First-principles data

When the Ca–vacancy complex (Ca_Al–V_N) in w-aluminum nitride (total magnetization (μB): 1 for q = +1, 0 for q = 0) is calculated with r2SCAN + one-dimensional multiphonon theory with HSE06 coupling (remark: other routes probably dominate; such values missed their lab check badly, and real capture can be far faster), the direct multiphonon capture cross-section at 300 K (electron capture at charge +1) is 1.5e-24 cm².
We ran HISS + one-dimensional multiphonon theory with HSE06 coupling on the Au–Ga complex (Au_Si–Ga_Si) in diamond cubic silicon (total magnetization (μB): 1 for q = -1, 0 for q = -2) (remark: such values missed their lab check badly, and real capture can be far faster) and found that its direct multiphonon capture cross-section at 300 K (electron capture at charge -1) is 3e-17 cm².
We ran HSE06 + one-dimensional multiphonon theory on Mg on Si's site next to interstitial C in 4H-SiC (P63mc) (on the quasi-cubic site of Si, net spin 0 μB at charge +2 and 1 μB at charge +1, in a metastable form at charge +2) (remark: it has rearranged away from the named sites; the same atoms are lower as another defect; such values missed their lab check badly, and real capture can be far faster) and found that its direct multiphonon capture cross-section at 300 K (hole capture at charge +1) is 2.1e-17 cm², its direct multiphonon capture cross-section at 150 K (hole capture at charge +1) is 3.9e-18 cm², its direct multiphonon capture cross-section at 450 K (hole capture at charge +1) is 4.2e-17 cm², its direct multiphonon capture coefficient at 300 K (hole capture at charge +1) is 1.9e-10 cm³/s and its activation energy of the capture cross-section near 300 K (hole capture at charge +1) is 0.05 eV.
We ran r2SCAN + one-dimensional multiphonon theory with HSE06 coupling on the P–H complex (P_Si–H_i) in quartz (silica) (P3221, no. 154) (total magnetization (μB): 0 for q = 0, 1 for q = -1) (remark: one charge is never the lowest (negative U); one vibration describes it poorly; from an extrapolated curve; such values missed their lab check badly, and real capture can be far faster) and found that its direct multiphonon capture cross-section at 300 K (electron capture at charge 0) is 3e-24 cm².
We ran r2SCAN + one-dimensional multiphonon theory with HSE06 coupling on the Ti–N complex (Ti_Hf–N_i) in monoclinic hafnia (total magnetic moment 0 μB for q = -1 and 1 μB for q = -2, metastable configuration at q = -1) (remark: one charge is never the lowest (negative U); from an extrapolated curve; depends on where the coupling is taken; such values missed their lab check badly, and real capture can be far faster) and found that its direct multiphonon capture cross-section at 300 K (electron capture at charge -1) is 3.1e-16 cm².